DFT results

Task: estimate the CCSD(T)//ωB97X-D3(BJ) result for e + MoI3 → I + MoI2+ + 2e (dissociative ionization, gas phase) (remark: not checked against measurements; includes a large, rough spin-orbit shift).
Answer: thermodynamic threshold energy at 0 K 10.62 eV

Q: What does r2SCAN give for a Zn atom (bonded to 5 O; to 6 O without the defect; 2.29 Å from the defect) at interstitial H (charge -1; as a hydroxyl; nearest metals Zn at 2.3 Å, Ga at 2.4 Å, Zn at 2.6 Å, Ga at 2.7 Å and Zn at 2.7 Å) in amorphous InGaZnO4 (remark: not checked against measurements; a learned potential made the glass; the structure isn't a minimum in HSE06; it may ionize in a larger cell; metals trap two of the electrons, and in HSE06 such forms are almost never as stable as charge +1; includes a lasting rearrangement of the glass; without the cell's charged background, about 0.2 eV higher per unit of positive charge; with the core hole its sign may differ)?
A: The initial-state Zn 1s core-level binding energy shift relative to the Zn average in the defect-free film is -0.11 eV and the Zn 1s binding energy shift without final-state effects, relative to the same atom in the absence of the defect is 0.01 eV.

Q: What does r2SCAN+rVV10//rev-vdW-DF2 give for NH2NH* → NHNH* + H* on Rh(111) already carrying 11.9 × 10¹⁴ F adatoms/cm² (A = 1.01 nm²) (remark: the same calculation in rev-vdW-DF2 missed its lab check on clean surfaces' barriers; the barrier may be too high, as the path starts above the reactants' lowest state; the slab's lower magnetic state isn't used)?
A: The energy barrier for the surface reaction from the adsorbed initial state is 2.79 eV, the reverse activation energy relative to the separately adsorbed products is 1.50 eV and the ΔETS relative to the clean surface (gas-phase reference for both) is 0.95 eV.

Q: What does r2SCAN-D4/SMD//B3LYP-D4 give for the aqueous cleavage of the Ge-H bond of GeH(GeH3)2-H (a cluster model of germanium) by HF (3 further explicit waters, etchant at 1 mol/L, direct path with no adduct) (remark: this method missed its lab check; the change with temperature is unreliable; ωB97M-V's barriers for Ge and SiGe are far above those from measured etch rates)?
A: The decadic logarithm of the Eyring–Polanyi rate per bond in s⁻¹ at 80 °C with etchant at 1 mol dm⁻³ is -7.6.

Task: estimate the optB88-vdW//r2SCAN+rVV10 result for the reaction SiH3(NiPr2) → SiH2(NiPr2)* + H* (SiH3(NiPr2) = (diisopropylamino)silane) at a full inhibitor layer of butanethiol (bound by BuSH → C4H9* + S* + ½ H2; 2.7 per nm²) on bare tungsten(110) (supercell area of 1.48 nm²) (remark: not checked against measurements; a higher saddle may lie on the way; the inhibitors move aside, over an unknown barrier).
Answer: transition-state energy referenced to the reactants at infinite separation -1.33 eV and activation barrier from the adsorbed state 0.11 eV

Q: What does rev-vdW-DF2 give for BF/Ir(211) (remark: this method missed its lab check)?
A: The formation energy taking BH3(g), HF(g) and H2(g) as reference states is -3.53 eV.

Q: What does PBEsol on r2SCAN+rVV10 geometries give for a short-circuited Ru(0001)/Hf0.5Zr0.5O2(111)/Ru(0001) capacitor with a polar Pca2_1 film (6 cation planes thick, ordered alloy, hcp Ru strained to fit the film, abrupt single-domain model, polarization counted from cubic fluorite, polarized from bottom to top, with one added H atom just above cation plane 4 from the bottom (by its place in the cubic fluorite), one per 45 Å², neutral cell) (remark: not checked against measurements)?
A: The formation energy of the added H (relative to H2 at 0 K, uncorrected) is 0.57 eV.

Task: estimate the r2SCAN + T-matrix and Boltzmann transport result for a substitutional Cu impurity in cubic diamond (C) (charge state -1, 2 unpaired electrons, free-carrier scattering neglected, defect concentration 1 × 10²⁰ cm⁻³) (remark: this method missed its lab check on dopants that give free carriers; leaves out scattering by the defect's spin or reorientation; rough, as its spin state depends on the k-points).
Answer: average rate of phonon scattering by defects at 4 THz 4.6 ns⁻¹, average rate of phonon scattering by defects at 6 THz 270 ns⁻¹, average rate of phonon scattering by defects at 8 THz 510 ns⁻¹, average rate of phonon scattering by defects at 12 THz 200 ns⁻¹, average rate of phonon scattering by defects at 16 THz 150 ns⁻¹ and average rate of phonon scattering by defects at 24 THz 120 ns⁻¹

Task: estimate the r2SCAN result for Sn substituting for In in CuAu-I ordered In0.5Ga0.5As (space group P-4m2) (ordered phase of the alloy, minimum-energy defect configuration at each q) (remark: not checked against measurements).
Answer: lowest principal elastic dipole moment at charge +1 and EF = Ev (positive sign: defect expands the lattice) -1.0 eV, P2 (principal elastic dipole components ordered P1 ≤ P2 ≤ P3, positive = expansive), q = +1, EF = E_VBM 2.2 eV and largest principal elastic dipole component, q = +1, Fermi level referenced to and set at the VBM (positive sign for lattice dilation) 2.2 eV

Task: estimate the r2SCAN-D4//ωB97X-D3(BJ) result for O atom elimination from SiOI upon gas-phase electron capture to leave the SiI⁻ anion (remark: not checked against measurements).
Answer: thermodynamic threshold energy at 0 K 4.21 eV

Q: What does RPBE//rev-vdW-DF2 give for the reaction AlCl3* + CuCl* → AlCl4* + Cu* on Al-terminated θ-CuAl2(001) (remark: the surface itself rearranges)?
A: The activation energy relative to the separately adsorbed reactants is 0.78 eV.

Task: estimate the r2SCAN+rVV10 result for SF6 adsorbed on Ru(0001), with a full layer of H in fcc hollows (coverage 0.99 per nm², intact).
Answer: d_min(F_ads···Ru_surf), nonbonded 3.56 Å and maximum adsorption-induced S–F bond length change 0.002 Å

Q: What does DD-RSH-CAM give for As substituting for Ce in ceria (CeO2) (space group Fm-3m) (remark: this method missed its lab check on levels)?
A: The zero-phonon line energy E_ZPL for capture of a hole by the defect with charge 0 is 3.41 eV, the lattice relaxation energy for hole capture by the 0 charge state is 1.04 eV, the mean phonon energy ħω for hole capture at q = 0 is 65 meV, the Huang–Rhys factor S (lower bound, hole capture, q = 0) is 16.0, the classical energy barrier for hole capture by multiphonon emission at charge 0 is 1.34 eV and the Eem (radiative h⁺ capture, initial charge 0) is 2.36 eV.

Task: estimate the r2SCAN result for an O atom (bonded to 2 In and 1 Ga; 3.91 Å from the defect) at interstitial H (charge -1; as H on metal; nearest metals In at 1.9 Å, In at 2.1 Å, In at 3.0 Å, Zn at 3.3 Å and Ga at 3.6 Å) in amorphous In-Ga-Zn-O (In:Ga:Zn = 4:2:3) (remark: not checked against measurements; a learned potential made the glass; usually not the lowest form at this charge; without the cell's charged background, about 0.2 eV higher per unit of positive charge; with the core hole its sign may differ).
Answer: initial-state O 1s core-level binding energy shift relative to the O average in the defect-free film -0.49 eV and O 1s binding energy shift without final-state effects, relative to the same atom in the absence of the defect -0.10 eV

Task: estimate the r2SCAN + Boltzmann transport result for MoIr3 (space group P63/mmc) (remark: this method missed its lab check).
Answer: a-axis electron mean free path at 295 K, ρλ/ρph 6.46 nm, electron mean free path in the c direction at 295 K, as the ρλ product over the electron-phonon resistivity 5.89 nm, a-axis electron mean free path at 295 K (current-weighted average) 7.52 nm and current-weighted electron MFP along c at 295 K 7.31 nm

Task: estimate the HISS result for a defect pair of interstitial H and interstitial N in monoclinic HfO2 (total magnetic moment 1 μB for q = +3 and 0 μB for q = +2, metastable configuration at q = +2) (remark: the pair isn't bound at some charges; such values missed their lab check).
Answer: energy released on relaxing charge state +3 from the equilibrium geometry of charge state +2 to its own 2.02 eV, Huang-Rhys parameter for charge state +3, from the relaxed geometry of charge state +2 58, 1D effective phonon energy ħΩ, charge +3, +3/+2 CCD 32 meV, energy released on relaxing charge state +2 from the equilibrium geometry of charge state +3 to its own 2.09 eV, Huang-Rhys parameter for charge state +2, from the relaxed geometry of charge state +3 41 and 1D effective phonon energy ħΩ, charge +2, +3/+2 CCD 48 meV

Task: estimate the r2SCAN result for a defect pair of a missing O atom and a missing O atom in α-quartz GeO2 (space group P3_121) (lowest formation energy configuration for each q) (remark: its two charges lie on unlike sites or axes; not checked against measurements).
Answer: transition level ε(0/-1) measured from the VBM 4.16 eV, dε(0/-1)/dP, referenced to the VBM 63 meV/GPa and rate of change with pressure of EC − ET for the (0/-1) level -21 meV/GPa

Task: estimate the CCSD(T)//ωB97X-D3(BJ) result for the gas-phase dissociative ionization e⁻ + CuCl(NCMe) → CuCl⁺ + MeCN + 2 e⁻ (NCMe: acetonitrile) (remark: not checked against measurements).
Answer: thermodynamic threshold energy at 0 K 12.06 eV

Task: estimate the ωB97M-V//PBE0-D3(BJ) result for the gas-phase reaction GaHBr2 → GaHBr + Br (remark: not checked against measurements).
Answer: BDE_298 352.5 kJ/mol, ΔrG (298 K, 1 bar) 312 kJ/mol, ΔrG (500 K, 1 bar) 284 kJ/mol and ΔrG (700 K, 1 bar) 256 kJ/mol

Q: What does RPBE give for O adatom on clean TiN(100) (adsorbate density 0.86 nm^-2) (remark: a bond of the surface opens)?
A: The closest bonding distance of adsorbate O to surface Ti is 1.65 Å.

Q: What does r2SCAN give for the Σ77 (645)[11-2] symmetric tilt grain boundary in CsCl-type NiAl (remark: not checked against measurements)?
A: The work of cohesion of the perfect crystal across the grain-boundary planes is 4.42 J m⁻².

Q: What does r2SCAN+rVV10 give for a surface O atom (bonded to 3 Al, and to In of the adsorbate; 1.8 Å below the adsorbate-free surface's top heavy atom) beside intact adsorbed InCl3 on non-crystalline Al2O3 carrying 7.2 OH per nm² of surface (0.90 nm⁻² coverage) (remark: one small patch, and a learned potential made the glass; the surface is metastable, as it has a lower form; a bond of the surface opens)?
A: The length of the shortest oxygen–aluminum bond is 1.85 Å, the length of the longest oxygen–aluminum bond is 1.94 Å and the surface–adsorbate O–In bond length is 2.33 Å.

Q: What does scalar-relativistic PBE0 give for a neutral B atom interacting with a neutral Sb atom in vacuum (pair energy minus the sum of the isolated-atom energies, lowest state found) (remark: not checked against measurements)?
A: The interaction energy at a separation of 0.125 Å is 11573.5 eV, the interaction energy at a separation of 0.15 Å is 8436.9 eV, the interaction energy at a separation of 0.2 Å is 4962.9 eV, the interaction energy at a separation of 0.25 Å is 3116.3 eV, the interaction energy at a separation of 0.3 Å is 2049.3 eV and the interaction energy at a separation of 0.35 Å is 1412.2 eV.

Task: estimate the ωB97M-V//ωB97X-D3(BJ) result for the product complex in the Ta(SiH3)I4 + SiH3I silylation channel of the gas-phase TaI5 + Si2H6 reaction (singlet spin state) (remark: not checked against measurements).
Answer: relative enthalpy at 298 K (vs. separated reactants) -1.8 kJ/mol

Q: What does PBEsol (partly with r2SCAN force constants) + T-matrix and Boltzmann transport give for Y substituting for In in ZB InP (neutral charge state, defect density 1×10²⁰ cm⁻³) (remark: the same calculation in r2SCAN missed its lab check)?
A: The relative reduction in κph (300 K) is 58 % and the increase in inverse thermal conductivity at 300 K is 27 m K/kW.

Task: estimate the rev-vdW-DF2 with spin-orbit coupling result for a MoS2/CuInP2Se6 heterostructure (monolayer on polar monolayer) (cells: 2×2 on 1×1, strained to fit: polar layer, polar-layer dipole: away from MoS2, contact side: Cu-free) (remark: not checked against measurements).
Answer: valence band offset (MoS2 VBM minus polar-layer VBM) -0.310 eV, MoS2 VB edge position relative to E_vac below the polar layer -5.659 eV, CBM offset ΔE_CBM of MoS2 referenced to the polar layer 0.404 eV and MoS2 conduction band edge position versus the vacuum level outside the polar layer's bottom surface -3.980 eV

Task: estimate the r2SCAN result for hexagonal GaN (space group P6_3mc) (WZ phase, relaxed [0001] tensile test, constant P = −2 GPa, σ and ε referenced to the hydrostatic state).
Answer: Ga-N bond length (most elongated bond of this type) under a tensile strain of 12.5% 2.210 Å, Ga-N bond length (most elongated bond of this type) under a tensile strain of 13.2% 2.236 Å, Ga-N bond length (most elongated bond of this type) under a tensile strain of 13.8% 2.261 Å, Ga-N bond length (most elongated bond of this type) under a tensile strain of 14.4% 2.288 Å and Ga-N bond length (most elongated bond of this type) under a tensile strain of 15% 2.321 Å

Task: estimate the rev-vdW-DF2 result for the reaction Mo((CH3)3CN)2Cl2* + Zn(C2H5)* → Mo((CH3)3CN)2Cl* + Zn(C2H5)Cl* on Mo(110) (remark: this method missed its lab check; the barrier may be far too high, as the path may not begin at the reactant's lowest pose; only an estimate, as no saddle converged; a reactant or product has no intact minimum).
Answer: activation energy relative to the separately adsorbed reactants 0.68 eV

Task: estimate the rev-vdW-DF2 result for C2H6 adsorbed on the Al/Sc-terminated Al3Sc(111) surface (remark: this method missed its lab check).
Answer: adsorption energy (negative values indicate binding) -0.30 eV and formation energy ΔEf with respect to gaseous CH4 and H2 0.41 eV

Task: estimate the optB88-vdW//rev-vdW-DF2 result for the reaction Al(N(CH3)2)(Cp)* → Al(Cp)* + N(CH3)2* on Al-terminated Al3Ta(110) (remark: the same calculation in rev-vdW-DF2 missed its lab check).
Answer: energy barrier for the surface reaction from the adsorbed initial state 1.12 eV

Task: estimate the r2SCAN on PBEsol geometries result for a random distribution of silicon vacancies in hexagonal VSi2 (space group P6_222) (concentration 18% on the silicon sublattice, 12.2 per 100 sites overall) (remark: the lattice partly rebuilt itself on relaxing; a cell changed shape, which a film might not allow).
Answer: density of states at the Fermi level 0.55 states/(eV atom)

Task: estimate the r2SCAN with half a core hole result for an O atom (neighbours Ga at 1.82 Å (which has 4 O), Ga at 1.87 Å (3 O), Zn at 2.04 Å (5 O); 3.13 Å from the defect) at an O vacancy (charge 0; the missing O was bonded to 1 Ga and 2 Zn; nearest metals Ga at 1.6 Å, Zn at 1.7 Å, Zn at 1.8 Å, In at 3.0 Å and Ga at 3.4 Å) in amorphous In-Ga-Zn-O (In:Ga:Zn = 5:1:3) (broadening of 1 eV, energy axis shifted so the ZnO peak matches experiment) (remark: such values missed their lab check; a learned potential made the glass).
Answer: O K-edge XANES onset energy at σ = 0.25 Mb 531.15 eV, center of mass of the O K-edge XAS spectrum between 528 and 548 eV 539.18 eV, 1st peak energy in O K-XANES (of 3 peaks) 531.7 eV, energy of the 2nd of 3 maxima in the oxygen K-edge X-ray absorption spectrum 537.2 eV and energy of the 3rd of 3 peaks in the O K-edge XAS spectrum 540.7 eV